Calculated properties

| Formula | Space group | Case | Method | Result |
|---|---|---|---|---|
| trigonal LuO3Y | P3m1 | (11-20) slab, 3.6-Å-thick slab | BLYP | calculated smallest direct gap 3.299 eV |
| tetragonal LuNaO2 | I41/amd | (001) slab, 10.1-Å-thick slab | MACE-MPA-0+D3(BJ) (machine-learned potential) | surface formation energy 1.3 J/m² |